Computed values

Formula, Space group, System, Functional, Remark, Result
Cs4Cu4SeTe3, Cm, "uniaxial strain ∥ [100]: -4.5%, transverse dimensions constant", DD-r2SCANH, -, calculated band gap 3.23 eV
F6LiPtRb, P312, -, r²SCAN, -, volume 16.5 Å³/atom
K2SBr6, Fm-3m, -, GGA-PBEsol, -, bulk modulus 16 GPa
Hf2IrSi2, Immm, -, GGA-PBEsol, without LO-TO splitting, top optical phonon 472 cm-1
GaHf4Si, I422, -, r²SCAN, -, volume 19.1 Å³/atom
BaIr2Sb2, I4/mmm, -, rev-vdW-DF2, -, volume 24.7 Å³/atom
Al2AsGa4Sb5, P3m1, -, SevenNet-0 (machine-learned potential), without LO-TO splitting, top optical phonon 285 cm-1
ReSTe, F-43m, -, HISS, -, calculated band gap 0.80 eV
CaTe4Tl2, Cccm, with the lattice vectors of CaIn2Te4, GGA-PBEsol, -, calculated band gap 0.00 eV
HfS6Ti2, P-31m, "-1.5% biaxial strain in (0001), no Poisson relaxation", r2SCAN+D3(BJ), -, mean distance to the nearest neighbour 2.428 Å; shortest distance from S to its first shell of neighbours 2.419 Å; longest distance from S to its first shell of neighbours 2.501 Å
As3In4Sb, R3m, -, rev-vdW-DF2, -, calculated band gap 0.00 eV
LiZrPtIn, F-43m, -, MACE-MPA-0 (machine-learned potential), -, bulk modulus 128 GPa
MgZr4Cu, P4/mmm, -, GGA-PBEsol, -, density of states within about 0.4 eV of the Fermi level 0.838 states/eV per atom
MgHgTe2, P-4m2, -, r²SCAN, doubtful: two programs disagree under PBEsol, mean linear thermal expansion coefficient at 300 K 5.974 10⁻⁶/K
CaCdMgSi2, I-4m2, -, PET-MAD-S 1.6 (machine-learned potential), -, lowest optical phonon at the zone centre (negative if imaginary) 95.04 cm⁻¹
Gd3Na2RbS6, C2/m, -, SevenNet-l3i5 (machine-learned potential), without LO-TO splitting, top optical phonon 269 cm-1